| Crystal | Space group | System | Method | WF [eV] |
|---|---|---|---|---|
| Ni₂SmSn₂ (112̄) surface | P2₁/m | non-spin-polarized | r²SCAN | 4.17 |
| Hf2Au | I4/mmm | (001) surface | r²SCAN | 4.52 |
| NbSe3 | P21/m | (201) surface | r2SCAN+rVV10 | 5.15 |
| Pd6CuGa2 | P42/mnm | (001) surface | r²SCAN | 4.78 |
| Ge₄Pd₄Tm₃ (121) surface | Immm | - | r²SCAN | 4.06 |
| B₄Sr (211) surface | P4/mbm | - | r2SCAN+rVV10 | 3.44 |
| TiAl3-type Pd₃Ta (114) surface | - | - | LDA | 4.91 |
| BiPdS (201) surface | P2₁3 | - | r²SCAN | 4.72 |
| CSc₃ (011̄2) surface | P3̄m1 | - | r2SCAN+rVV10 | 3.08 |
| AgAl₂Ga (101̄4) surface | R3̄m | - | r²SCAN | 4.18 |
| CNb₂ (210) surface | Fd3̄m | - | r²SCAN | 3.59 |
| Cr₇Mo (011̄1) surface | R3̄m | non-spin-polarized | r²SCAN | 4.17 |
| BaCu₂Mg₅ (100) surface | Immm | - | r²SCAN | 3.29 |
| Ba12SrAu7 | R-3 | (11-20) surface | r²SCAN | 2.31 |
| S₅Sc₆ (101̄) surface | C2/m | - | r²SCAN | 2.80 |
| Hf₄NO (101̄) surface | P2₁/c | - | r2SCAN+rVV10 | 3.95 |
| B₄Fe₂V (114) surface | Immm | - | r²SCAN | 4.51 |
| Tm2AlSi2 | Immm | (121) surface | r²SCAN | 3.56 |
| SnTa (110) surface | Immm | - | r²SCAN | 4.17 |
| PtScSi (101) surface | Pnma | - | r²SCAN | 3.55 |
| Hf₄N₂Ni (130) surface | Cmcm | non-spin-polarized | r²SCAN | 3.76 |
| Cr3Si-type Nb₃Pt (110) surface | - | - | r²SCAN | 3.99 |
| Nb6InBi | Pm-3 | (211) surface | r²SCAN | 3.91 |
| CoNiV₆ (321) surface | Pm3̄ | non-spin-polarized | r²SCAN | 4.04 |